Computed values

am-InGaZnO4, Zn atom (bonded to 5 O; 3.93 Å from the defect) at interstitial H (charge +1; as a hydroxyl; nearest metals Zn at 2.5 Å, Ga at 2.5 Å, In at 2.6 Å, In at 3.4 Å and In at 3.4 Å)
functional: r2SCAN
remark: not checked against measurements; a learned potential made the glass; without the cell's charged background, about 0.2 eV higher per unit of positive charge; with the core hole its sign may differ
initial-state Zn 1s core-level shift (CLS) from the mean Zn binding energy in the defect-free film: 0.12 eV
defect-induced initial-state shift in the Zn 1s binding energy of the same atom: 0.08 eV